TiIrSi [Pnma], -0.5% uniaxial strain along [001]
functional: MGGAC
density of states within about 0.4 eV of the Fermi energy: 0.592 states/eV per atom

tetragonal Mn4 Mo5 V1 [P4/mmm, no. 123]
functional: HSE
cell volume per atom: 13.2 Å3/atom

Nb2V3Fe [R-3m]
functional: SevenNet-0 (machine-learned potential)
bulk modulus K: 189 GPa

rhombohedral Ni9 Sc1 Y2 [R-3m, no. 166]
functional: r²SCAN
ΔH_f: -0.35 eV atom⁻¹